{"compound": "Hf3Si2", "space_group": "P4/mbm, No. 127", "system": "In_Si defect, 1 in 12", "method": "HISS", "D(E) averaged from about 0.4 eV below to about 0.4 eV above EF [states/eV per atom]": 0.482}
{"compound": "TiMoVO6", "space_group": "P42nm, No. 102", "system": "(100) facet, 7.0 Å film", "method": "hybrid DFT (HSE06)", "maximum local spin moment [Bohr magnetons]": 1.605}
{"compound": "YRh2Zn2", "space_group": "P4/mbm, No. 127", "system": "(100) facet, 14.4 Å film", "method": "rev-vdW-DF2", "remark": "doubtful: it includes the strain energy of another functional's geometry", "surface energy γ [J/m2]": 1.93}
{"compound": "Ti3TaC", "space_group": "C2/m, No. 12", "system": "B_C defect, 1 in 6", "method": "DFT (r2SCAN)", "cell parameter a [Å]": 9.688, "b lattice parameter [Å]": 4.271, "c-axis lattice parameter [Å]": 8.159, "mean dopant–neighbour distance over the 6 closest atoms [Å]": 2.172, "relative variation of the volume per atom [%]": 0.677}
{"compound": "AuIn", "system": "thin film exposing the (001) face, about 13 Å thick, with Sn for the outermost In", "method": "DFT-LDA", "remark": "doubtful", "D(E) averaged from about 0.2 eV below to about 0.2 eV above EF [states/eV per atom]": 0.417}
{"compound": "dolomite-type BaB2SnO6", "system": "vanadium on the tin site, 1 in 4", "method": "AM05", "total spin magnetic moment of the cell [Bohr magnetons]": 1, "maximum local spin moment [Bohr magnetons]": 0.941}
{"compound": "WPt2Ni", "system": "thin film exposing the (100) face, about 10 Å thick ({110} on the underlying tetragonal axes), with Mn for the outermost Ni", "method": "DFT (PBEsol)", "net magnetization [μ_B/atom]": 0.35}
{"compound": "InAl5As6", "space_group": "C2, No. 5", "system": "(100) facet, 18.3 Å film", "method": "r2SCAN+D4", "surface energy γ [J/m2]": 0.95}
{"compound": "C14 TiZn2", "space_group": "P63/mmc, No. 194", "system": "(10-10) facet, 13.0 Å film", "method": "DFT (r2SCAN)", "work function [eV]": 4.09}
{"compound": "Sr4S3", "space_group": "R-3m, No. 166", "system": "(10-11) facet, 3.6 Å film", "method": "MS0", "remark": "doubtful: it includes the strain energy of another functional's geometry", "surface energy γ [J/m2]": 0.64}
{"compound": "Mn3B2", "space_group": "P4/mbm, No. 127", "system": "Vac_B[0] defect, 40-atom cell, Mn-rich", "method": "DFT (PBEsol)", "ΔEf [eV]": 0.64}
{"compound": "Hg2SiS4", "space_group": "I-4, No. 82", "system": "Ga_Hg defect (site 2 of 2), 1 in 10", "method": "PET-OMAD-S (machine-learned potential)", "ΔE_sub [eV]": -1.04}
{"compound": "Fe2Co5Pd5", "space_group": "C2/m, No. 12", "method": "hybrid DFT (HSE06)", "remark": "doubtful: it includes the strain energy of another functional's geometry", "ΔEf [eV per atom]": -0.24}
{"compound": "BaAu2Ga2", "space_group": "P4/nmm, No. 129", "system": "In_Ga defect (4-fold site), 1 in 16", "method": "MACE-MPA-0 (machine-learned potential)", "remark": "doubtful", "ΔE_sub [eV]": 0.10}
{"compound": "Li8Pb3", "space_group": "C2/m", "system": "(110) surface, 8.1 Å film", "method": "SevenNet-0 (machine-learned potential)", "surface energy γ [J/m2]": 0.65}
{"compound": "Fr8Hg2As3P", "space_group": "Pm, No. 6", "method": "DFT (r2SCAN)", "ΔEf [eV per atom]": -0.49}